First-principles data

Compound; Functional; Remark; Calculated band gap (tail states included) [eV]
amorphous Al42La40Si18 oxide; HSE06; a learned potential made the glass; 5.335
non-crystalline Si0.52La0.43Ti0.05O0.93N0.57; HSE06; a learned potential made the glass; 3.933
non-crystalline Si0.87Al0.13O1.43N0.34; r2SCAN; a learned potential made the glass; 4.185
non-crystalline Si0.58Mg0.22Ta0.2O1.3N0.39; HSE06; a learned potential made the glass; 3.862
non-crystalline La0.46Si0.39Ta0.15O0.94N0.6; r2SCAN; a learned potential made the glass; 2.974
amorphous Si91Mg9 oxynitride with 16% N; HSE06; a learned potential made the glass; 5.139
amorphous Al75Mg19Si6 oxide; HSE06; a learned potential made the glass; 5.046
non-crystalline Si0.74Al0.26O1.03N0.56; r2SCAN; a learned potential made the glass; 3.457
amorphous Mg55Si36Ti9 oxide; r2SCAN; a learned potential made the glass; 3.185
glassy Si0.91Sc0.09O1.146N0.539; HSE06; a learned potential made the glass; 4.352
non-crystalline SiO2-Y2O3 (molar ratio 78.8:21.2); HSE06; a learned potential made the glass; 5.789
non-crystalline TiO2-doped SiO2 (10 mol% TiO2); HSE06; a learned potential made the glass; 5.552
non-crystalline Si0.7Y0.3O0.92N0.62; r2SCAN; a learned potential made the glass; 3.436
amorphous Si85Sc10Y5 oxide; HSE06; a learned potential made the glass; 5.928
non-crystalline SiO2-Al2O3-Sc2O3-La2O3 (molar ratio 57.1:21.4:12.1:9.3); HSE06; a learned potential made the glass; 5.767
non-crystalline Al0.41Si0.41Ta0.18O0.98N0.6; HSE06; a learned potential made the glass; 3.823
amorphous Si64La36 oxide; HSE06; a learned potential made the glass; 5.872
non-crystalline Si0.4La0.33Sc0.27O1.19N0.34; r2SCAN; a learned potential made the glass; 3.479
amorphous Si83Mg11La6 oxide; HSE06; a learned potential made the glass; 5.804
non-crystalline Si0.85Mg0.15O1.26N0.4; HSE06; a learned potential made the glass; 4.612
non-crystalline Al0.42Si0.4Ta0.18O1.34N0.36; HSE06; a learned potential made the glass; 3.906
non-crystalline SiO2-Al2O3-Y2O3 (molar ratio 59.2:26.8:14.1); HSE06; a learned potential made the glass; 5.601
non-crystalline Si0.62Y0.38O1.68N0.09; r2SCAN; a learned potential made the glass; 4.310
amorphous Si53Sr42La5 oxide; HSE06; a learned potential made the glass; 5.467